Calculated properties

When a defect pair of a fluorine substitutional on tellurium and a cadmium vacancy defect (F$_{\mathrm{Te}}$–Vac$_{\mathrm{Cd}}$) in Cd1 Te1 (charge -1, Cs symmetry) is calculated with PBEsol at r2SCAN's lattice, the mean distance from F to 2 Cd neighbours (for the defect's F, 64-site cell, one k-point) is 2.213 Å.